Calculated properties

[r²SCAN+rVV10] CrGeO3 (Pmma, #51), ferromagnetic (100) planes stacked antiferromagnetically: largest local spin magnetic moment μ_spin = 3.203 μB, energy difference ΔE relative to the ferromagnetically initialised solution = -20.18 meV per Cr atom
[LDA] Cu2MnSiSSe3 (Cm, #8): largest local spin magnetic moment μ_spin = 4.154 μB
[SCAN] manganese(II) oxide (Cm, #8), at p = 8 GPa: largest local spin magnetic moment μ_spin = 4.280 μB [experiment: MnO (Fm-3m) at ambient pressure: ordered moment = 4.79 μB (for Mn)]
[HSE06] CrSn2 (P6_222, #180): largest local spin magnetic moment μ_spin = 3.985 μB
[sX-LDA] Cs2NpBr6 (Fm-3m, #225): largest local spin magnetic moment μ_spin = 3.408 μB
[mBEEF] Ba2SrRuS6 (I4/m, #87): largest local spin magnetic moment μ_spin = 0.000 μB
[r²SCAN] Cu2CoI4 (Fmm2, #42): largest local spin magnetic moment μ_spin = 2.395 μB
[HSE06] Ba2Co3Sb2O2 (I4/mmm, #139) (remark: doubtful): largest local spin magnetic moment μ_spin = 2.683 μB
[PBEsol] Na2BiFeO4 (P2/m, #10): largest local spin magnetic moment μ_spin = 3.795 μB
[PBEsol] Co4Zn (I4/m, #87), parallel spin configuration: largest local spin magnetic moment μ_spin = 1.502 μB, N(E) within ~0.4 eV of EF = 1.163 states/eV per atom, spin polarisation in the vicinity of the Fermi level = -64.04 %
[TPSSh] Tl2MnSnTe4 (I-42m, #121): largest local spin magnetic moment μ_spin = 4.411 μB
[rVV10+SOC] V2Pt2Se5Te3 (P3m1, #156), cell parameters taken from Ta2Pt2Se5Te3: largest local spin magnetic moment μ_spin = 1.489 μB, maximum on-site orbital magnetic moment (absolute value) = 0.052 μB
[r²SCAN] OsS2Br12 (C2/m), at 1.5 GPa: largest local spin magnetic moment μ_spin = 1.270 μB
[mTASK] GdOH (R-3m), +1.5% biaxial strain in the (0001) plane: largest local spin magnetic moment μ_spin = 6.777 μB
[r²SCAN] Tl2LiMnH6 (P-3m1, #164), at p = 6 GPa: largest local spin magnetic moment μ_spin = 1.632 μB, atomic orbital magnetic moment (most magnetic element) = -0.017 μB
[TASK] NiCo2HfO6 (R3, #146), +2.4% (0001) biaxial strain: largest local spin magnetic moment μ_spin = 3.066 μB